monoclinic Al2Ga2GeSb2Te in C2, #5 | HSE | V/N 28.0 Å³/atom
trigonal HgMg2MnTe4 in P3m1, #156 | r2SCAN+rVV10 (remark: not the ground state) | V/N 33.3 Å³/atom
trigonal Se2TaTe2W in P3m1, #156 | v2-sregTM | calculated band gap 0.00 eV
fluorite-type nickel disilicide, +3.6% (111) biaxial strain | MACE-MPA-0 (machine-learned potential) (remark: without LO-TO splitting) | highest Γ-point phonon frequency 284 cm⁻¹
tetragonal InTi3 in P4/mmm, #123 | optB88-vdW | formation energy -0.08 eV atom⁻¹
rhombohedral CuSbSn2 in R-3m, #166 | WC | density of states within about 0.2 eV of the Fermi energy 0.480 states/eV per atom | Fermi-surface average of v_F 9.373 10⁵ m/s
rhombohedral AuLuO2 in R-3m, #166 | r²SCAN (remark: doubtful: two programs disagree under PBEsol) | directional harmonic mean hole mass ⟨1/m_h*⟩⁻¹ 0.522 m_0
MgTe in P42/mnm, at 0.5 GPa | r²SCAN | calculated band gap 3.14 eV [experimental value: MgTe (phase not stated) at ambient pressure: band gap 3.5 eV (approximate)]
tetragonal AuInNi2 in P4/mmm, #123 | PET-OMat-S (machine-learned potential) | frequency of the lowest Γ-point optical mode (negative values denote imaginary frequencies) 91.75 cm⁻¹
cubic OTi4 in Pm-3m, #221 | MACE-MPA-0 (machine-learned potential) | frequency of the lowest Γ-point optical mode (negative values denote imaginary frequencies) 85.42 cm⁻¹
RbCsMgBrCl3 in I4mm | vdW-DF2 | electron effective mass m* 0.37 m_0
pyrite-type osmium(IV) oxide | r²SCAN | Poisson's ratio (Hill) 0.290 | polycrystalline longitudinal sound velocity 6.708 km/s | transverse wave speed c_T in a polycrystalline solid 3.650 km/s | Debye temperature from elastic wave velocities 566.5 K